CrHgSbCl6 [P312]; r²SCAN+U+rVV10; electric field gradient Vzz at Hg -2.10 ×10²¹ V/m²; Hg-site field-gradient asymmetry parameter 0.00; Hg quadrupolar coupling constant CQ (absolute value) 19.6 MHz; highest ν_NQR(Hg) 9.82 MHz; Cr-site field-gradient asymmetry parameter 0.91
FeYBC [P4/nmm]; r²SCAN + SOC; orbital moment μL of Fe for spins parallel to the c axis 0.048 μ_B; orbital moment of Y for a-axis magnetisation -0.006 μ_B; orbital moment of Fe for a-axis magnetisation 0.080 μ_B